Calculated properties

Crystal	Space group	Theory	Incompressibility [GPa]
BeBaSiO4	P6_3	r2SCAN+rVV10	114
triplite-type LiFeSO4F	-	r2SCAN+U	77
Co3Ta2Ge	P6_3/mmc	r²SCAN	220
Rh2Ga2FeCu3O9	P-6m2	r2SCAN+U+rVV10	189